PBE0-D3(BJ) run on gaseous NbEt5 finished: d_min(Nb-C), central atom to ligand = 2.171 Å, maximum centre–ligand Nb–C bond distance = 2.191 Å, IAO charge on the central Nb = 1.30 e, central-atom Nb charge from Bader charge analysis = 2.04 e